Formula; Symmetry; Theory; Result
CsAgS; P-6m2; MACE-MPA-0 (machine-learned potential); lowest Γ-point phonon frequency excluding acoustic modes (imaginary reported as negative) 54.35 1/cm
RbSrRhF6; P312; DFT-PBEsol; "lowest Γ-point phonon frequency excluding acoustic modes (imaginary reported as negative) -53.08 1/cm; ε∞ (isotropic average) 2.457; direction-averaged n(0) 1.567; refractive index difference ne − no -0.023"